Sb2O5 in C2/c by DFT-HSE06 → formation energy from the elements -1.24 eV/atom; vs experiment: formation enthalpy = -230 kcal/mol (298 K)
RbAuF4 in Immm by DFT-r2SCAN → largest normal-mode wavenumber at the simulation cell's Brillouin-zone center 589.0 cm-1
kesterite Ag2ZnSiSe4 by DFT (LDA) → computed VBM–CBM gap 0.75 eV
Cs2ThBr5I in I4mm, -0.8% uniaxial strain along [100] by DFT-r2SCAN (remark: without LO-TO splitting) → highest phonon wavenumber at q = 0 (without LO–TO splitting) 189 cm-1